We ran Boltzmann transport at a constant relaxation time (r²SCAN's bands fitted to HSE06's, with spin-orbit coupling) on Bi2Te3 [P-3m1] (temperature: 600, bands: hse06) and found that its S (undoped, T = 600 K) is -54 μV K⁻¹. We ran Boltzmann transport at a constant relaxation time (r²SCAN's bands fitted to HSE06's, with spin-orbit coupling) on hexagonal Ba₃MgTe₂S₃ [P6₃/m] (temperature: 600, bands: hse06) and found that its S (undoped, T = 600 K) is -502 μV K⁻¹.